Calculations on a C atom (in C6H16NSi; bonded to 2 H, N and C; one of 2 alike) of the adsorbed product of the step O-H* + SiMe3(NEt2) → O-SiMe2(NEt2)* + CH4 on hydroxylated α-cristobalite SiO2(101) (single silanols, 4.9 OH/nm²) (surface coverage 0.61 nm⁻²) with r2SCAN+rVV10 (remark: the product may have lower forms) yield a smallest bonded C–H distance of 1.09 Å, a distance from C to its farthest bonded H neighbor of 1.10 Å, a C–N bond length of 1.49 Å, an interatomic distance between bonded C atoms of 1.52 Å and a perpendicular height above the outermost heavy atom of the adsorbate-free substrate of 1.8 Å. Calculations on a C atom (in C9H15Pt; bonded to 2 H and C, and to 2 Ru of the surface) of the adsorbed product of the step Pt(MeCp)Me3 → C9H15Pt* + H* (Pt(MeCp)Me3 dissociates at a C-H bond of the ring's methyl) on (2×2)-O/Ru(0001) (0.25 ML, hcp hollow) (surface coverage 0.99 nm⁻²) with r2SCAN+rVV10 (remark: the product may have lower forms) yield a smallest bonded C–H distance of 1.09 Å, a distance from C to its farthest bonded H neighbor of 1.10 Å, an interatomic distance between bonded C atoms of 1.48 Å, a minimum C–Ru bond distance to the substrate of 2.23 Å, a longest adsorbate–surface C–Ru bond of 2.57 Å and a perpendicular height above the outermost heavy atom of the adsorbate-free substrate of 0.9 Å.